SrSiCl6 [Fm-3m, #225]
functional: PBEsol+D3
remark: doubtful: it includes the strain energy of another functional's geometry
formation energy: -1.55 eV atom⁻¹

Bi6TeO12 [R-3, #148]
functional: LDA
remark: doubtful: it includes the strain energy of another functional's geometry
formation energy: -1.49 eV atom⁻¹

Nb6GaAl [P-6m2]
functional: PBEsol
formation energy: -0.08 eV atom⁻¹

KAgGe2H6 [Pm, #6]
functional: PBEsol
formation energy: 0.08 eV atom⁻¹

MoCu2B4 [Immm, #71]
functional: PET-OMat-S (machine-learned potential)
formation energy: 0.03 eV atom⁻¹

Sn2HfS6, two-dimensional structure
functional: LDA
remark: doubtful: it includes the strain energy of another functional's geometry
formation energy: -0.83 eV atom⁻¹

InAl5As4Sb2 [P3m1, #156]
functional: PBEsol
formation energy: -0.25 eV atom⁻¹

Nb3TiSi2Sn2 [P-3m1], P-3m1 order with 20% unlike pairs
functional: OFR2
remark: doubtful: it includes the strain energy of another functional's geometry
formation energy: -0.26 eV atom⁻¹

Na2CuSnCl6 [R3, #146]
functional: PBEsol
formation energy: -1.22 eV atom⁻¹

CoPtAs [P4/nmm, #129]
functional: LDA
remark: doubtful: it includes the strain energy of another functional's geometry
formation energy: -0.19 eV atom⁻¹

PtTe2 [P6_3/mmc, #194]
functional: r²SCAN+D3(BJ)
formation energy: -0.14 eV atom⁻¹
measured: PtTe2 (P-3m1): formation enthalpy -14 kcal/mol, or -0.202 eV/atom (298 K)

AgCrRh2 [P4/mmm, #123]
functional: PET-OMat-S (machine-learned potential)
formation energy: 0.03 eV atom⁻¹

Ga2Al4AsSb5 [Pmm2, #25]
functional: PBEsol
formation energy: -0.14 eV atom⁻¹

Co2AuCuSn4 [P-3m1, #164]
functional: AM05
formation energy: -0.13 eV atom⁻¹

TaVAl6 [Cmmm, #65]
functional: r2SCAN
formation energy: -0.35 eV atom⁻¹

Li4CdN2 [C2/m, #12]
functional: r²SCAN+D4
formation energy: -0.39 eV atom⁻¹